Computed values

* layered LiCoO2: DFT-LDA lowest optical phonon at the zone centre (negative if imaginary) 259.9 cm⁻¹
* tetragonal RbAlH4 (space group No. 119): GGA-PBEsol shear modulus (Hill average) 2.15 GPa, Young's modulus (Hill average) 6.03 GPa, elastic constant C11 15.80 GPa, elastic constant C12 14.42 GPa, elastic constant C13 5.49 GPa